DFT results

Formula & Symmetry & Case & Functional & Remark & Result \\
\hline
BaGa₃Si & I4mm & neutral native Ba interstitial (Baᵢ), supercell size: 45 atoms, reference: pure elements & r2SCAN+SOC & doubtful: it includes the strain energy of another functional's geometry & formation energy 4.02 eV \\
PuZnPd & Imma & - & PBEsol+SOC & - & calculated band gap 0.00 eV \\